Calculated properties

Task: estimate the LDA result for YRuZn in P-6m2.
Answer: atomic volume 18.0 Å^3/atom